At the DFT-r2SCAN level, InY2N (space group Cmcm, #63) shows an absorption cross section per unit volume of a small sphere in water from 400 to 700 nm of 17 μm²/μm³ and an absorption cross section per unit volume of a small sphere in water from 700 to 1350 nm of 6.7 μm²/μm³. At the DFT-r2SCAN level, PdIrNbTa (space group Pmmm, #47) shows a lightness in the CIE L*a*b* color space of 83, a CIELAB red-green coordinate a* of -2, a b* (CIELAB color) of 4 and a chroma (C*ab) of 4. At the DFT-r2SCAN level, K5RbH6 (space group C2/m, #12) shows a nearest-neighbour K–H distance of 2.78 Å and a nearest-neighbour Rb–H distance of 2.92 Å. According to r2SCAN shifted to the HSE06 gap, HgLa2O4 (space group C2/m, #12) has a static refractive index n(0) of 2.04, an ε∞ of 4.18, a RI at 589 nm of 2.10, a Δn (long-wavelength limit) of 0.135, a birefringence Δn at 589 nm of 0.146 and an Abbe number of 29. According to DFT-r2SCAN, Gd2EuO4 (space group Fd-3m, #227) has an electron effective mass of 0.82 m0. At the DFT-r2SCAN level, Ba4N12Te (space group R-3, #148) (remark: metallic, and in good metals electrons carry most of the heat) shows a Pugh's ratio B/G of 1.67, a speed of sound (longitudinal) of 3.70 km s⁻¹, a speed of sound (transverse waves) of 2.14 km s⁻¹, an average elastic wave velocity vm of 2.37 km s⁻¹, a Debye temperature TD of 260 K and a minimum lattice thermal conductivity κ_min of 0.60 W m-1 K-1. According to r2SCAN + SOC, C4H14N2O6S2Zn (space group C2/c, #15) has a valence-band spin splitting of 0.00 meV, a spin-splitting coefficient αVB of 0.00 eV Å, a conduction-band spin splitting Δc of 0.00 meV and a SOC-induced spin-splitting parameter α (conduction band) of 0.00 eV Å. At the DFT-r2SCAN level, ZnAuTiMg (space group F-43m, #216) shows a lightness in the CIE L*a*b* color space of 73, a CIELAB red-green coordinate a* of 5, a b* (CIELAB color) of 3 and a chroma (C*ab) of 6. According to DFT-r2SCAN, potassium hexafluoroplatinate(V) (space group R-3m, #166) has a saturation magnetisation μ_0M_s of 0.098 T and a spin polarization at EF of -100 %. According to DFT-r2SCAN, CoPt (space group P4/nmm) has a Drude plasma energy ħΩ_p of 6.96 eV, a square root of the mean-square Fermi velocity of 5.45 ×10⁵ m/s, a bulk resistivity × electron mean free path of 6.72 ×10⁻¹⁶ Ω m², a lowest plasma frequency ωp of 5.36 eV, a maximum plasma energy ħω_p of 7.63 eV and a ρ × λ (best axis) of 5.33 ×10⁻¹⁶ Ω m². At the DFT-r2SCAN level, Pd3Ge (space group Immm, #71) shows a hyperbolic bandwidth of 0.00 eV and a mean interband ε″ (800–2500 nm) of 26. According to DFT-r2SCAN, RbAl2F7 (space group P2/m) has an energy separation between the two highest valence bands of 0.00 eV.